Computed values

compound  symmetry  case  theory  result
In₂ScAlN₄  Cm  on the lattice of In2GaAlN4  PBE  mean distance to the nearest neighbour 1.992 Å; mean distance from the Sc site to its 4 nearest neighbours 2.083 Å
Mg₂Zn₂SeTe₃  Pm  +3% biaxial strain in the (001) plane, other dimensions held  PBEsol  mean distance to the nearest neighbour 2.653 Å; shortest distance from Se to its first shell of neighbours 2.579 Å; longest distance from Se to its first shell of neighbours 2.643 Å
scandium tantalate (ScTaO₄)  Cmmm  +1.6% biaxial strain in the (001) plane, other dimensions held  PBEsol  mean distance to the nearest neighbour 2.014 Å; shortest distance from Sc to its first shell of neighbours 2.094 Å; longest distance from Sc to its first shell of neighbours 2.190 Å
Zn2SiO4  I-42d  +1.5% biaxial strain in the (001) plane, other dimensions held  r2SCAN  mean distance to the nearest neighbour 1.744 Å; shortest distance from Si to its first shell of neighbours 1.647 Å; longest distance from Si to its first shell of neighbours 1.647 Å
Ta₂MoCN₂  Amm2  +2.4% shear strain between [001] and [100]  r2SCAN  mean distance to the nearest neighbour 2.056 Å; shortest distance from Ta to its first shell of neighbours 2.146 Å; longest distance from Ta to its first shell of neighbours 2.194 Å
BiSbSeTe₂  -  two-dimensional crystal, +2% biaxial strain in its plane  PBE  mean distance to the nearest neighbour 3.053 Å; height between the outermost atoms 7.045 Å; shortest distance from Se to its first shell of neighbours 3.068 Å; longest distance from Se to its first shell of neighbours 3.130 Å
ZrWN₂  P6̄  -3% biaxial strain in the (0001) plane, other dimensions held  r2SCAN  mean distance to the nearest neighbour 2.065 Å; shortest distance from Zr to its first shell of neighbours 2.088 Å; longest distance from Zr to its first shell of neighbours 2.203 Å
Zn₆Cu₂CO  P4/mmm  -  PBE  mean distance to the nearest neighbour 2.188 Å; lattice constant a 4.063 Å; mean distance from the Zn site to its 2 nearest neighbours 2.065 Å
Au4InGe  P-6m2  on the lattice of Cu4InGe  PBE  mean distance to the nearest neighbour 2.573 Å; mean distance from the Au site to its first shell of neighbours 2.791 Å
Ni6CdAlC2  P4/mmm  on the lattice of Ni6ZnAlC2  PBE  mean distance to the nearest neighbour 2.031 Å; mean distance from the Cd site to its 12 nearest neighbours 2.750 Å
MnTiAsBi  P3m1  on the lattice of MnTiAsSb  PBE  mean distance to the nearest neighbour 2.581 Å; mean distance from the Bi site to its 6 nearest neighbours 2.787 Å
tantalum pentoxide (Ta₂O₅)  Cmmm  +3% biaxial strain in the (001) plane, other dimensions held  PBE  mean distance to the nearest neighbour 1.983 Å; shortest distance from O to its first shell of neighbours 1.946 Å; longest distance from O to its first shell of neighbours 2.302 Å